DFT results

cyclic CCCH₂CH₂CCCHCH adsorbed on the Ir(100) surface / rev-vdW-DF2 / shortest bond from adsorbate C to surface Ir 2.08 Å / longest C-C bond length within the adsorbate 1.59 Å